| compound | symmetry | case | functional | remark | net moment [μB per atom] |
|---|---|---|---|---|---|
| TiS | - | (10-10) film, about 8 Å thick, with Te for the outermost S | PBE | - | 0.28 |
| MnFeCoPd3Ni6 | Pm | - | PBEsol | - | 1.11 |
| orthorhombic manganese monophosphide(001) surface | Pnma | film 11.7 angstroms in thickness | PBE | - | 0.85 |
| Mn2CoIrSi2 | Pmc21 | - | LDA | - | 0.84 |
| β-copper(II) diphosphate(110) surface | - | film 5.2 angstroms in thickness | PBE | - | 0.18 |
| Co3Ru(0001) surface | P6_3/mmc | film 8.0 angstroms in thickness | r²SCAN | - | 1.54 |
| face-centered cubic cobalt metal(001) surface | - | film 19.4 angstroms in thickness | PBE | - | 1.68 |
| Fe2SeO6 | P42/mnm | - | revPBE | not the ground state | 0.34 |
| TiVO4(010) surface | Cmmm | film 6.5 angstroms in thickness | PBEsol | - | 0.17 |
| CdI2-type iron dichloride | - | 2D slab, 4-layer-thick film | LDA | - | 1.33 |
| Na2MnCl4(010) surface | Pbam | film 11.8 angstroms in thickness | BLYP | - | 0.71 |
| Cu2MnSn(001) surface | Cmcm | film 8.6 angstroms in thickness | WC | - | 0.93 |
| VSn2PtS8 | P2 | 2D slab, 2-layer-thick film | vdW-DF2 | - | 0.08 |
| Pt2Ni3Cu | - | (001) film, about 12 Å thick ({101} on the underlying tetragonal axes), with Co for the outermost Ni | PBEsol | - | 0.54 |
| CoSnO3 | R3c | - | PBE | not the ground state | 0.60 |
| C14 Be2Fe(10-10) surface | - | film 3.6 angstroms in thickness | PBEsol | - | 0.74 |